DFT results

At the MACE-MPA-0 (machine-learned potential) level, Ag12Sn3Sb [Pmm2, #25] (remark: without LO-TO splitting) shows a highest Γ-point phonon frequency of 130 cm⁻¹.